Simulation summary

| Compound | Symmetry | Method | Result |
|---|---|---|---|
| GdI3O9 | P21/c, #14 | r2SCAN | magnitude of ms(Gd) with SOC 6.84 μ_B; total spin moment M_spin with spin–orbit coupling (SOC) 6.97 μB per formula unit |
| PuNpRb2Se4 | P2/m, #10 | r2SCAN+rVV10 | magnitude of ms(Np) with SOC 3.58 μ_B; magnitude of ms(Pu) with SOC 4.69 μ_B; total spin moment M_spin with spin–orbit coupling (SOC) 8.72 μB per formula unit |